Computed values

Task: estimate the PBE+D3 result for Mg7ZnS8 (space group P3m1) (remark: doubtful: it includes the strain energy of another functional's geometry).
Answer: energy of mixing from ZnS and MgS in the P63mc structure 10.03 meV/atom

Q: What does GGA-PBE give for Mg5ZnS6 (space group P31m) (remark: doubtful: it includes the strain energy of another functional's geometry)?
A: The energy of mixing from ZnS and MgS in the P63mc structure is 4.374 meV/atom.